Calculated properties

According to hybrid DFT (HSE06), the (V_O + Nb_Hf) complex in baddeleyite-type HfO2 (charge 0, spin 1/2, on the O site with 4 Hf at a mean 2.20 Å, about C1 symmetry, nucleus: Hf with 6 O at 2.06 to 2.19 Å, 3.35 Å from the atom with the most spin) (remark: hardly checked against measurements for such a metal; the isotropic part lacks core polarization) has an isotropic ¹⁷⁷Hf hyperfine coupling a of -22.3 MHz and an axial ¹⁷⁷Hf hyperfine coupling b (A∥ = a + 2b) of -1.51 MHz.